## VRh$_3$(100) [Pm$\bar{3}$m] on SrTiO$_3$(100) [Pm$\bar{3}$m]
r2SCAN+rVV10 results
shortest interatomic distance across the interface: 1.95 Å
interface dipole potential: 0.764 eV